DFT results

compound; symmetry; functional; remark; mixing energy relative to ScRu and AlRu in the Pm-3m structure [meV per atom]
ScAl2Ru3; P-3m1, trigonal; revPBE; doubtful: it includes the strain energy of another functional's geometry; 1.127